Computed values

r2SCAN run on tantalum nitride (TaN) [P-6m2], vacancy-mediated migration of Pd, on N's site, paired with a vacancy of N finished: Bader charge of Pd (in the lowest state) = -0.97 e, magnetic moment of Pd (in the lowest state) = 0 μB, relaxation volume (in the lowest state) = 14.6 Å³, shortest Pd-Ta distance (in the lowest state) = 2.37 Å, shortest Pd-N distance (in the lowest state) = 2.62 Å
r2SCAN run on Pd interstitial in a-Ru₅₀Zr₅₀, relaxed from the largest voids, mean over sites (remark: a learned potential made the glass) finished: Bader charge of Pd (at the easiest hop's saddle) = -1.08 e, Bader volume of Pd (at the easiest hop's saddle) = 20.9 Å³, magnetic moment of Pd (at the easiest hop's saddle) = 0 μB, distance from Pd to its nearest atom (at the easiest hop's saddle) = 2.56 Å
r2SCAN on r2SCAN+rVV10 geometries run on adsorbate-free Pd (111) facet, surface Pd atom (bonded to H and 9 Pd, and to Ge of the adsorbate; 0.1 Å above the adsorbate-free surface's top heavy atom; one of 3 alike) beside reacted GeH4 (split into GeH (on Pd) and 3 × H (on Pd)), coverage 0.95 per nm² (remark: other products may be lower) finished: Bader charge of Pd (ground state) = -0.11 e, Bader charge of Pd (with the core hole, counting its charge) = 0.10 e
r2SCAN run on Pd interstitial in a-Ru₈₀P₂₀, relaxed from the largest voids, mean over sites (remark: a learned potential made the glass) finished: Bader charge of Pd (at rest) = -0.19 e, Bader volume of Pd (at rest) = 14.2 Å³, magnetic moment of Pd (at rest) = 0 μB, distance from Pd to its nearest atom (at rest) = 2.34 Å
r2SCAN run on RuTi [Pm-3m], Pd on Ti's site finished: Bader charge of Pd = -0.64 e, magnetic moment of Pd = 0 μB, relaxation volume = 0.3 Å³, shortest Pd-Ru distance = 2.75 Å, shortest Pd-Ti distance = 2.95 Å
r2SCAN run on ZrB2 [P6/mmm], Pd migration by the vacancy mechanism, on Zr's site, paired with a vacancy of Zr finished: Bader charge of Pd (in the lowest state) = 0.01 e, magnetic moment of Pd (in the lowest state) = 0 μB, relaxation volume (in the lowest state) = -4.7 Å³, shortest Pd-B distance (in the lowest state) = 2.31 Å, shortest Pd-Zr distance (in the lowest state) = 2.92 Å
r2SCAN run on niobium disilicide (NbSi₂) [P6₂22], Pd at an interstitial site (Pdᵢ) finished: Bader charge of Pd = -2.21 e, magnetic moment of Pd = 0 μB, relaxation volume = 24.1 Å³, shortest Pd-Si distance = 2.21 Å, shortest Pd-Nb distance = 2.73 Å
r2SCAN run on Ti3SiC2 [P63/mmc], Pd on C's site finished: Bader charge of Pd = -1.17 e, magnetic moment of Pd = 0 μB, relaxation volume = 16.4 Å³, shortest Pd-Ti distance = 2.26 Å, shortest Pd-Si distance = 2.93 Å